First-principles data

orthorhombic Cs2Pt3S4 (cesium platinum sulfide) (Fmmm); r2SCAN+rVV10; m*h,b 1.3 m₀; mh* along c 1.4 m₀; hole effective mass along a 2.3 m₀
rhombohedral Ba-Rh-Pt-Au compound Ba6RhPtAu2 (R3); r²SCAN; gold 5d occupation number per atom 9.9; centroid of the occupied Au 5d PDOS (EF = 0) -4.69 eV
monoclinic LiNiBr4 (lithium nickel bromide) (P2_1/c); r2SCAN+U+rVV10; net spin moment 0.0 μB/atom
triclinic YbS2 (ytterbium sulfide) (P-1); r²SCAN; Yb 5d PDOS at EF (states/eV/Yb atom) 0.056; Yb 4f PDOS at EF (states/eV/Yb atom) 3.44; S 3p PDOS at EF (states/eV/S atom) 0.16
tetragonal CsBH4 (P4_2/nmc); r2SCAN shifted to the HSE06 gap; static refractive index n(0) 1.52; optical permittivity ε_opt 2.31; refractive index at 589 nm 1.54; long-wavelength birefringence 0.001; refractive-index anisotropy at 589 nm 0.001; Vd 50; vs experiment: CsBH4 (Fm-3m): refractive index 1.498 (at 589 nm)
triclinic C4H5AgN4S2 (P-1); r2SCAN+rVV10; conduction-band density-of-states effective mass 5.2 m₀; electron effective density of states (Nc) at room temperature 3e+20 cm⁻³; CB1–CB2 separation 0.32 eV; effective hole mass 5.5 m₀; effective hole mass for density of states calculations 6.3 m₀; valence-band effective DOS at room temperature 4e+20 cm⁻³
monoclinic LiSrMnCl6 (lithium strontium manganese chloride) (C2); HSE; calculated electronic band gap 1.7 eV
monoclinic NaLi2Rh3O6 (sodium lithium rhodium oxide) (C2/m); r²SCAN; abs(CQ) for Li 0.041 MHz; Li NQR frequency ν_NQR (highest line) 0.021 MHz
monoclinic CsH4I3 (C2/m); r2SCAN+rVV10; shortest H–H distance 0.75 Å; shortest I–I distance 2.95 Å; nearest-neighbour Cs–H distance 3.34 Å
orthorhombic Y-Mg-Ag compound Y6MgAg5 (Immm); r²SCAN; average Bader volume of Y 18.1 Å³; average Bader volume of Mg 19.4 Å³; average Bader volume of Ag 32.8 Å³
monoclinic Ti6CN3 (P2_1/m); r²SCAN; average net Bader charge per Ti atom 1.28 e; average net Bader charge per C atom -2.06 e; average net Bader charge per N atom -1.88 e
SrLaGa3 (Cmcm); r²SCAN; unscreened free-electron (Drude) plasma energy 2.68 eV; smallest eigenvalue of the unscreened plasma frequency tensor 1.20 eV; lowest bulk plasmon energy 12.25 eV; solar energy absorption of an opaque layer 51 %; VLT (10 nm film) 28 %; hyperbolic bandwidth 0.00 eV
cubic Fr2PoBr6 (Fm-3m); r2SCAN+rVV10; conduction-band density-of-states effective mass 1.2 m₀; electron effective density of states (Nc) at room temperature 3.2e+19 cm⁻³; CB1–CB2 separation 0.95 eV; effective hole mass 2.1 m₀; effective hole mass for density of states calculations 7.1 m₀; valence-band effective DOS at room temperature 4.7e+20 cm⁻³
tetragonal RbAg2PS4 (I-42m); HSE; calculated minimum vertical gap between the valence and conduction bands 2.76 eV; bandgap calculated with spin–orbit coupling (SOC) 2.27 eV
WRh2Pd4 (C2/m); r²SCAN; (ρλ)_max (worst transport axis) 13.0 ×10⁻¹⁶ Ω m²
triclinic C6H4F8N2P4 (P-1); r2SCAN+rVV10 shifted to the HSE06 gap; threshold energy for direct absorption of 1 per micrometer 5.20 eV; calculated optical absorption onset relative to Eg 0.05 eV; threshold energy for direct absorption of 10 per micrometer 5.25 eV; direct-transition absorption coefficient α(589 nm) 0.00 per μm; maximum theoretical PV efficiency for a 0.5-micrometer-thick absorber (direct absorption only) 0.0 %